Computed values

monoclinic BiScO$_4$ (space group P2/c)
functional: DFT (r2SCAN)
mass that the first step gives off as O2: 2.5 %